[r2SCAN+U] Ra2LaMoO6 (space group C2/m, monoclinic): magnetic moment = 0.0 μB per atom
[DFT-r2SCAN] Hf3SiO8 (space group P-43m, cubic): bulk modulus = 253 GPa
[DFT-r2SCAN] Er4Ir7Ge6 (space group Im-3m, cubic): states at Fermi level with spin-orbit coupling = 0.33 per eV per atom
[r2SCAN+rVV10] PbInSe2Br (space group P2_1/m, monoclinic): volume = 31 Å³ per atom
[DFT-r2SCAN] Ir2TiGe (space group I4/mmm, tetragonal): field gradient Vzz (Ti) = -3.17 ×10²¹ V/m², field gradient's asymmetry (Ti) = 0.00, quadrupole coupling size (Ti) = 18.9 MHz, highest NQR line (Ti) = 4.06 MHz, field gradient Vzz (Ge) = 3.75 ×10²¹ V/m², field gradient's asymmetry (Ge) = 0.00
[DFT-r2SCAN] BaSr2ZnO4 (space group Cmcm, orthorhombic): mean Bader charge (Ba) = 1.53 e, mean Bader charge (Sr) = 1.54 e, mean Bader charge (Zn) = 1.14 e, mean Bader charge (O) = -1.44 e
[DFT-r2SCAN] Zr4Cu2O (space group Fd-3m): bulk modulus = 144 GPa
[r2SCAN+rVV10] Rb3CmBr6 (space group P2_1/c, monoclinic): site moments (Cm) = 6.74 μB
[DFT-r2SCAN] Pd2PbBi (space group Cm): states at the Fermi level per eV per atom of its element (Pd 4d) = 0.20, states at the Fermi level per eV per atom of its element (Pb 6s) = 0.054, states at the Fermi level per eV per atom of its element (Pb 6p) = 0.34, states at the Fermi level per eV per atom of its element (Bi 6s) = 0.055, states at the Fermi level per eV per atom of its element (Bi 6p) = 0.42
[r2SCAN+rVV10] BaSbO2I (space group Cmcm, orthorhombic): electron effective mass = 0.72 electron masses
[DFT-r2SCAN] Y5ZrRu6 (space group Immm): formation energy = -0.4 eV per atom
[r2SCAN+U] Fr2UF8 (space group I4/mmm): electrons per atom (filled shells, U 6d) = 1.3, band centre from the valence band top (filled shells, U 6d) = -2.88 eV, electrons per atom (filled shells, U 5f) = 2.2, band centre from the valence band top (filled shells, U 5f) = -1.61 eV, electrons per atom (filled shells, F 2p) = 5.4, band centre from the valence band top (filled shells, F 2p) = -1.37 eV
[DFT-r2SCAN] YAgF4 (space group Cmmm, orthorhombic): electron mass (along c) = 0.60 m_e, electron mass (along a) = 0.62 m_e, electron mass (along b) = 0.66 m_e
[r2SCAN+rVV10] RbTbTe4 (space group P4/nbm) (remark: 4f levels left out): energy above hull = 0.0 meV/atom, density = 5.96 g/cm³, formation energy with spin-orbit coupling = -1.107 eV/atom
[DFT-r2SCAN] Ba2Ag4AuGa3 (space group P-4m2, tetragonal): reflectance (450 nm) = 62 %, reflectance (550 nm) = 65 %, reflectance (633 nm) = 65 %, reflectance (650 nm) = 65 %
[DFT-r2SCAN] LaY2Au3 (space group P4/mmm, tetragonal): interband ε2 (3 eV) = 5.0, interband ε2 (5 eV) = 8.0